Calculated properties

tetragonal Au2CuIn (#123) by DFT-PBE => average volume per atom 18 A^3/atom